Simulation summary

Si0.5Ge0.5(100)-(2×1), with one H on each dimer atom, reaction Ge-H* + BuSH → Ge-SBu* + H2 (BuSH = butanethiol), 1.22 nm² cell; r2SCAN+rVV10 (remark: one random arrangement of the alloy); length of the new S-Ge bond in the product 2.24 Å